Simulation summary

[MACE-MPA-0 (machine-learned potential)] GaAlBSb3 (space group C2221): shear modulus (Hill average) = 25.08 GPa, Young's modulus (Hill average) = 65.91 GPa, Poisson's ratio (Hill average) = 0.314, Vickers hardness (empirical estimate) = 3.788 GPa, longitudinal speed of sound in a polycrystal = 4.254 km/s, transverse speed of sound in a polycrystal = 2.217 km/s
[PBE+D3(BJ)] ZrCl₃ (space group P6₃/mcm), (112̄0) in-plane biaxial strain of +2%: energy relative to the unstrained cell = 3.482 meV/atom, mean in-plane stress, positive in tension = 1.129 GPa
[PBE0] tetragonal perovskite PbTiO₃, (110) in-plane biaxial strain of -0.8%: calculated smallest direct gap = 4.337 eV
[r²SCAN] Ti3MoSi2C6 (space group C2), +2% biaxial strain in the (001) plane: density of states within about 0.4 eV of the Fermi level = 0.451 states/eV per atom, energy relative to the unstrained cell = 6.746 meV/atom, mean in-plane stress, positive in tension = 4.345 GPa
[GGA-PBE] MgZnO₂ (space group P3m1), (0001) in-plane biaxial strain of -0.5%: electron effective mass = 0.26 electron masses
[GGA-PBEsol] cubic ZrO₂, under 6 GPa: electron effective mass = 0.74 electron masses
[PET-OMat-S (machine-learned potential)] TiVCSn (space group P3m1): lowest optical phonon at the zone centre (negative if imaginary) = 39.85 cm⁻¹
[GGA-PBEsol] InGaSe2 (space group Pmn21): lowest optical phonon at the zone centre (negative if imaginary) = 40.86 cm⁻¹
[WC] GaWN₂ (space group P6₃/mmc), lattice fixed to that of FeWN₂: calculated band gap = 0.00 eV
[GGA-PBE] Mg₂CdZnO₄ (space group P3m1): calculated band gap = 0.80 eV
[WC] Sc3C2Br (space group P-3m1): formation energy = -0.99 eV per atom
[r²SCAN] Sn₃Bi₂ (space group P3̄m1) (remark: doubtful): density of states within about 0.2 eV of the Fermi level = 0.421 states/eV per atom
[GGA-PBEsol] Ba₂ZrTiO₆ (space group Fm3̄m), (110) in-plane biaxial strain of +0.8% (remark: doubtful): static dielectric constant = 145.8
[GGA-PBEsol] Cd₄SSe₂Te (space group Pmm2), under uniaxial strain of -1% in the [010] direction: lattice constant a = 4.342 Å, lattice constant b = 4.300 Å, lattice constant c = 12.27 Å, density = 5.560 g/cm³, mean distance to the nearest neighbour = 2.625 Å, shortest distance from Se to its first shell of neighbours = 2.635 Å
[GGA-PBE] MoAl3 (space group I4/mmm): formation energy = -0.26 eV per atom
[GGA-PBEsol] Al3In (space group I4/mmm): volume = 18.6 Å³ per atom
[GGA-PBEsol] ScInN₂ (space group R3̄m), under 4 GPa: hole mass (harmonic mean over directions) = 0.399 m_e
[GGA-PBEsol] Cd₂ZnS₂Se (space group Imm2), under uniaxial strain of -3.6% in the [010] direction: energy relative to the unstrained cell = 6.259 meV/atom, uniaxial stress, positive in tension = -2.228 GPa
[GGA-PBEsol] zinc-blende BSb (remark: without LO-TO splitting): highest zone-center phonon = 595 cm⁻¹
[SevenNet-0 (machine-learned potential)] W₂TaN₃ (space group Immm): formation energy = -0.37 eV per atom
[SevenNet-0 (machine-learned potential)] MgHfTiO5 (space group Amm2), -3.6% uniaxial strain along [001]: energy relative to the unstrained cell = 9.323 meV/atom, uniaxial stress, positive in tension = -6.413 GPa
[LDA] Si₂CO₆ (space group C2), -1.5% biaxial strain in (001), no Poisson relaxation: electron effective mass = 0.55 electron masses
[PBE+D3(BJ)] InBPAs (space group R3m), under 2.5 GPa: volume = 17.0 Å³ per atom
[PET-MAD-S 1.6 (machine-learned potential)] TaNbN₂ (space group Pmm2), 50% unlike-species pairs, Pmm2 ordering: energy relative to the Pmm2 order with 17% unlike pairs = -7.989 meV/atom